[DFT-r2SCAN] Mn5Ga6 in C2/m, (20-1) surface: work function Φ = 4.25 eV
[DFT-r2SCAN] GaNi3Ge2 in P6/mmm, no. 191, (20-21) surface, no spin: work function Φ = 4.84 eV
[DFT-r2SCAN] InAu3Ca3 in Cmcm, no. 63, (041) surface: work function Φ = 3.19 eV
[DFT-r2SCAN] Zr9C4O2 in C2/m, no. 12, (310) surface: work function Φ = 3.27 eV
[DFT-r2SCAN] CeAg2Si2 in I4/mmm, (112) surface: work function Φ = 4.11 eV
[DFT-r2SCAN] TaZr5Si4 in P4/m, no. 83, (121) surface: work function Φ = 3.79 eV
[DFT-r2SCAN] Y2Co3Si in R-3m, (10-11) surface: work function Φ = 2.67 eV
[DFT-r2SCAN] HfTiRe in Imma, (121) surface: work function Φ = 3.88 eV